{"compound": "polar orthorhombic (Pca21) HfO2 with Y on 6.25% of the cation sites, Sc on 6.25% of the cation sites and compensating vacancies on 3.12% of the O sites", "system": "stress-free, one quasi-random Hf28Y2Sc2O62 cell, single domain, axis 1 the long one and 3 along the polarization as counted from fluorite", "method": "DFT (LDA)", "remark": "not checked against measurements", "stiffness matrix element C44 [GPa]": 81, "stiffness matrix element C55 [GPa]": 80, "stiffness matrix element C66 [GPa]": 113}
{"compound": "RuAl", "space_group": "Pm-3m", "system": "Ga on Ru's site", "method": "DFT-r2SCAN", "defect relaxation volume (216-site supercell) [Å3]": 2.7, "d_min(defect–Al) [Å]": 2.72, "Bader charge of the Ga defect atom [e]": -0.48}
{"compound": "diamond (C)", "system": "Ru substitutional, charge state 0, 1×10²⁰ defects per cm³", "method": "PBEsol (partly with r2SCAN force constants) + T-matrix and Boltzmann transport", "remark": "the same calculation in r2SCAN missed its lab check; from a small supercell, whose images affect the defect strongly", "200 K lattice thermal conductivity [W m⁻¹ K⁻¹]": 736, "400 K lattice thermal conductivity [W m⁻¹ K⁻¹]": 495, "600 K lattice thermal conductivity [W m⁻¹ K⁻¹]": 433}
{"compound": "Ta2C", "space_group": "P-3m1", "system": "Ta vacancy (V_{Ta}) diffusion, self-diffusion", "method": "DFT-r2SCAN", "defect-induced volume change upon relaxation, lowest-energy state [Å3]": -2.5, "transition-state relaxation volume [Å3]": -2.9}
{"compound": "gas-phase abstraction Ni(tmeda)Cl2 + H → Ni(tmeda)Cl + HCl", "system": "tmeda: tetramethylethylenediamine", "method": "PBE0-D3(BJ)//ωB97X-D3(BJ)", "remark": "the same calculation in ωB97M-V missed its lab check on activation energies; the saddle lies below the separated products", "298 K activation enthalpy for the doublet channel measured from the separated-reactant asymptote [kJ/mol]": -75.4}
{"compound": "interstitial oxygen near the interface between amorphous HfO2 and the underlying amorphous InGaZn4O7", "system": "0.5 Å into the amorphous InGaZn4O7 from interface 1, bonded to 1 Ga + 1 Hf + 1 O at charge 0, bonded to 1 Ga + 1 Hf + 2 Zn at charge -2", "method": "HISS", "remark": "one site in one model; the same calculation in HSE06 missed its lab check", "U_eff (q = -1) [eV]": -0.69}
{"compound": "gas-phase ion-pair formation e⁻ + NEt → H2CN⁺ (rearranged) + CH3⁻ + e⁻", "system": "parent molecule: ethylnitrene", "method": "PBE0-D3(BJ)//ωB97X-D3(BJ)", "remark": "not checked against measurements", "thermochemical threshold at 0 K [eV]": 8.75}
{"compound": "gaseous WF(NH2)⁺", "system": "cation of: amidofluorotungsten", "method": "ωB97M-V//ωB97X-D3(BJ)", "lowest-energy spin multiplicity": 4}
{"compound": "initially bare NiSi(010), in the setting Pnma, whose b is the shortest axis, after adsorbing 14.2 Cl per nm²", "system": "reaction HCl(g) → Cl(surface) + 1/2 H2(g), 1.13 nm² cell", "method": "r2SCAN+rVV10", "remark": "not checked against measurements; a rebuilt layer, which a real surface needn't reach; the starting surface has a lower form", "coverage-averaged reaction energy, 0 → this coverage [eV]": -0.89}
{"compound": "hydrogenation of hfac* by H2O2* to hfacH* and OOH* on Rh(111)", "system": "Hhfac: hexafluoroacetylacetone (enol), hfac: hexafluoroacetylacetonate", "method": "RPBE//rev-vdW-DF2", "remark": "not checked against measurements; a bond is so stretched that an adsorbate may be little more than its pieces", "reaction energy relative to isolated adsorbed species, without coadsorbate interactions [eV]": -0.09}
{"compound": "the aqueous equilibrium [TiCl(OH)3(H2O)2] + Cl⁻ + H⁺ ⇌ [TiOCl2(H2O)3] + H2O", "method": "PBE0-D3(BJ)/SMD//B3LYP-D4 with no outer waters and a literature proton hydration energy", "remark": "not checked against measurements, and ωB97M-V/SMD's mean absolute error on binding constants is 8.1 log units; a structure keeps a stray imaginary mode", "log K_eq at 25 °C": 7.3}
{"compound": "GaAs", "space_group": "F-43m", "system": "boron on a gallium site at a coherent twin boundary (CTB) on (111), rotational twin, charge state 0", "method": "r2SCAN (VASP)", "remark": "not checked against measurements", "ΔE_seg (site adjacent to the fault plane, nearest position, negative = segregation favored) [eV]": 0.047, "minimum segregation energy among sites near the fault, negative if attractive [eV]": -0.009}